1. IrLiCsF$_{6}$ (P312): r²SCAN electron mass (along c) 29 m_e